Calculated properties

[a collision-limit estimate on ωB97M-V//PBE0-D3(BJ)] gas-phase reaction ZrCl3(O2CH) → ZrCl3 + O2CH (remark: not checked against measurements): log10 k∞ (s⁻¹), upper bound, 200 °C = -37.5, log10 k∞ (s⁻¹), upper bound, 300 °C = -27.7, log10 k∞ (s⁻¹), upper bound, 400 °C = -20.8
[r2SCAN+rVV10] rock salt Al0.75Sc0.25N with Si on 18.8% of the cation sites and compensating vacancies on 6.25% of the cation sites, stress-free, one quasi-random Al24Sc12Si9N48 cell: mean Al charge state from Bader partitioning, positive for electron loss = 2.52 e, mean Sc charge state from Bader partitioning, positive for electron loss = 1.90 e, mean Si charge state from Bader partitioning, positive for electron loss = 3.10 e, mean N charge state from Bader partitioning, positive for electron loss = -2.32 e
[r2SCAN molecular dynamics] rearranged form of amorphous Si3N4 with NH2 and NH, one impact of a neutral 25 eV Ar atom, incident along the normal, on a line that passes 1.12 Å from N 4.2 Å below the top and 0.41 Å from Si 5.2 Å below the top, slab at 0 K, depths below the host's highest atom, negative above it (remark: one trajectory, not a mean; a learned potential made the glass): depth coordinate of the projectile at time 37.5 fs = 2.83 Å, depth coordinate of the projectile at time 41.9 fs = 3.20 Å, depth coordinate of the projectile at time 71.9 fs = 4.14 Å, depth coordinate of the projectile at time 127.4 fs = 3.15 Å, depth coordinate of the projectile at time 184.4 fs = 1.51 Å, depth coordinate of the projectile at time 233.9 fs = -0.38 Å
[r2SCAN+rVV10//rev-vdW-DF2] surface reaction CH3CCH2(ads) + O(ads) → CH3CCH(ads) + OH(ads) on Mo(110) (remark: the same calculation in rev-vdW-DF2 missed its lab check; a lower path, on which other bonds change too, may exist): activation energy relative to the separately adsorbed reactants = 1.35 eV
[r2SCAN+rVV10] unsupported 6-cation-layer HfO2 (100) slab cleaved from the monoclinic P21/c phase, added O coverage of 1 per 27 Å² on each face, bound as peroxide (remark: not checked against measurements): deviation of the cation interplanar spacing d_1,2 from its bulk value (planes indexed from the higher-vacuum-level surface) = -1.7 %, deviation of the cation interplanar spacing d_2,3 from its bulk value (planes indexed from the higher-vacuum-level surface) = 0.0 %, deviation of the cation interplanar spacing d_3,4 from its bulk value (planes indexed from the higher-vacuum-level surface) = -0.2 %, deviation of the cation interplanar spacing d_4,5 from its bulk value (planes indexed from the higher-vacuum-level surface) = 0.2 %, deviation of the cation interplanar spacing d_5,6 from its bulk value (planes indexed from the higher-vacuum-level surface) = -1.5 %
[PBEsol on r2SCAN geometries] copper [Fm-3m, cubic], vacancy-assisted Li migration, substitutional on the Cu site, paired with V_Cu (remark: the same calculation in r2SCAN missed its lab check on differences between solutes): Ea for diffusion, equilibrium cv = 2.00 eV, Q at fixed vacancy concentration = 0.75 eV
[rev-vdW-DF2] Ta(CH3OH)(CH3O)(NH)* → Ta(CH3O)(NH)* + CH3OH* on TaN(10-11) (ε phase, N-term.) (remark: this method puts whole depositions too far uphill): ΔE_rxn (species adsorbed separately) = -0.35 eV
[r2SCAN] amorphous InGaZnO4 cooled from the melt at 3 K/ps, O atom (bonded to 1 In, 2 Ga and 1 Zn; 2.81 Å from the defect) at an O vacancy (charge 0; the missing O was bonded to 1 In, 1 Ga and 2 Zn; nearest metals In at 1.5 Å, Ga at 1.8 Å, Zn at 2.2 Å, Zn at 2.7 Å and Ga at 3.5 Å) (remark: not checked against measurements; a learned potential made the glass; includes a lasting rearrangement of the glass; with the core hole its sign may differ): ΔEB(O 1s, initial state) with respect to the pristine-film O average = 0.27 eV, initial-state O 1s core-level shift (CLS) from the same atom's binding energy in the pristine structure = 0.16 eV